At the DFT-PBEsol level, Rb2PdBrCl2I (Amm2) shows a V/N of 34.5 Å³/atom.

According to HSE03, vanadium-site Pt in vanadium ditelluride (P-3m1) (1 in 9) has a total magnetic moment per cell of 11.29 Bohr magnetons and a largest local magnetic moment (spin contribution) of 1.998 Bohr magnetons.